DFT results

Within transition-state theory on rev-vdW-DF2//r2SCAN+rVV10, the reaction RuO4 → RuO4* (between the inhibitors) at a full inhibitor layer of butylamine (bound by BuNH2 → C4H10N* + ½ H2; 6.1 per nm²) on clean Cu(111) surface (supercell area 1.48 nm², p<sub>gas</sub> = 10 Pa) (remark: not checked against measurements; from a constrained structure, not a true saddle; the adsorbed precursor is ionized, so this holds only at about one per cell; the top may be a constrained point on the way into the layer; with estimated vibrations) is found to have a log10 of the site-normalised net rate (s⁻¹) at 150 °C, parallel reactions not considered of -13.3, a log10 of the site-normalised net rate (s⁻¹) at 250 °C, parallel reactions not considered of -10.6 and a log10 of the site-normalised net rate (s⁻¹) at 350 °C, parallel reactions not considered of -8.8.
the pre-addition complex of MoOF<sub>4</sub> with NH<sub>3</sub> en route to Mo(NH<sub>2</sub>)(OH)F<sub>4</sub> in the gas phase (spin-zero state) was studied in ωB97X-D3(BJ), where its entropy relative to the separated reactants at 298 K and 1 bar equals -133.4 J/(mol K) and its net Hirshfeld charge on the first reactant moiety equals -0.28 e.
H2 adsorbed on amorphous Al2O3 with 7.2 OH per nm², carrying the product of O-H* + Mo(NtBu)2(NMe2)2 → O-Mo(NtBu)2(NMe2)* + HNMe2 (2.22 nm² cell, gas at 10 Pa) was studied in transition-state theory on rev-vdW-DF2//r2SCAN+rVV10 (remark: not checked against measurements; one patch of a glass that a learned potential made; the precursor's own reaction is doubtful; the slab has a lower form), where its log10 of the equilibrium site occupancy (fraction of sites) by the intact molecule at 250 °C, neglecting reactions equals -7.9.
InZrPt<sub>2</sub> (space group Fm-3m, cubic) (crystal structure from r2SCAN) was studied in HSE06 + Boltzmann transport with a constant mean free path (remark: the same calculation in r2SCAN missed its lab check; the lattice has imaginary phonons at 295 K in one or more functionals), where its low-field ordinary Hall constant at 295 K (positive if hole-like) equals 0.066 ×10⁻¹⁰ m³/C.
Within ωB97M-V/SMD//B3LYP-D4, Ge-F cleavage by HCl(aq) in Ge(OH)<sub>3</sub>-F (associative mechanism, 3 additional explicit waters, preformed etchant complex at 1 mol/L) (remark: this method missed its lab check; the change with temperature is unreliable) is found to have a Gibbs free energy of activation ΔG‡ at 80 °C for the greatest climb from the reactants or any previously reached minimum of 38.9 kJ/mol and a log₁₀(k<sub>TST</sub>/s⁻¹) per bond (80 °C, [preassociated etchant] = 1 M) of 7.1.
C on O's site next to a vacancy of O in HfZrO4 (space group Pc) (polar orthorhombic phase, Hf and Zr in alternate (001) planes, charge +2, on the O site with 2 Hf at 2.04 to 2.14 Å and 1 Zr at 2.17 Å and the O site with 2 Zr at 2.03 to 2.16 Å and 1 Hf at 2.13 Å) was studied in DFT (r2SCAN), where its atoms-in-molecules (AIM) charge of one hafnium atom 1.8 Å from the defect's center equals 2.49 e, its atoms-in-molecules (AIM) charge of one oxygen atom 2.0 Å from the defect's center equals -1.18 e, its atoms-in-molecules (AIM) charge of one zirconium atom 2.4 Å from the defect's center equals 2.48 e, its atoms-in-molecules (AIM) charge of one oxygen atom 2.4 Å from the defect's center equals -1.33 e, its atoms-in-molecules (AIM) charge of one hafnium atom 2.7 Å from the defect's center equals 2.55 e and its atoms-in-molecules (AIM) charge of one oxygen atom 3.1 Å from the defect's center equals -1.33 e.
Within r2SCAN+rVV10, t-phase ZrO<sub>2</sub> (space group P42/nmc) (epitaxial constraint: polar phase (101), biaxial strain 0%, orientation chosen by lowest energy for this phase) (remark: not checked against measurements) is found to have a tr(ε<sub>∞</sub>)/3 of 5.10.
The reaction Si-N + HBr → Si-Br + H-N of one molecule with one Si-N bond in a-Si<sub>2</sub>N<sub>2</sub>O (minimum from a search over such bonds) was studied in rev-vdW-DF2 on r2SCAN+rVV10 geometries (remark: the same calculation in r2SCAN+rVV10 missed its lab check on reaction energies; a learned potential made the glass), where its overall reaction energy from the free gas molecule and guest-free glass to the product (negative if downhill) equals -0.69 eV.